{"compound": "MgAgSeSO6", "space_group": "Cm", "method": "DFT-LDA", "remark": "doubtful: it includes the strain energy of another functional's geometry", "mixing enthalpy with respect to C2/m MgAgSe2O6 and C2/m MgAgS2O6 [meV atom⁻¹]": 34.59}